Calculated properties

r2SCAN+rVV10 gives t-phase Hf0.5Zr0.5O2 (P42/nmc) with 18.8% Bi (cation-site basis) and 4.69% compensating O vacancies (O-site basis) (zero stress, one Hf13Zr13Bi6O61 special quasirandom structure (SQS)) (remark: the tetragonal cell is distorted, and is tetragonal only on average) a Bader charge of Bi (average) of 2.00 e, a Bader charge of Hf (average) of 2.73 e, a Bader charge of Zr (average) of 2.69 e and a Bader charge of O (average) of -1.35 e.
r2SCAN+rVV10 predicts that antipolar orthorhombic (Pbca) ZrO2 with Bi on 18.8% of the cation sites and compensating vacancies on 4.69% of the O sites (stress-free, one quasi-random Zr26Bi6O61 cell) has a Bader charge of Bi (average) of 1.96 e, a Bader charge of Zr (average) of 2.68 e and a Bader charge of O (average) of -1.33 e.
r2SCAN+rVV10 gives bismuth-doped HfO2, antipolar orthorhombic phase (Pbca), 6.25% of cation sites doped, 1.56% of oxygen sites vacant as compensation (zero stress, one Hf30Bi2O63 special quasirandom structure (SQS)) a Bader charge of Bi (average) of 1.99 e, a Bader charge of Hf (average) of 2.73 e and a Bader charge of O (average) of -1.36 e.
r2SCAN+rVV10 gives tetragonal (P42/nmc) HfO2 with Bi on 12.5% of the cation sites and compensating vacancies on 3.12% of the O sites (stress-free, one quasi-random Hf28Bi4O62 cell) (remark: the tetragonal cell is distorted, and is tetragonal only on average) a Bader charge of Bi (average) of 1.98 e, a Bader charge of Hf (average) of 2.73 e and a Bader charge of O (average) of -1.36 e.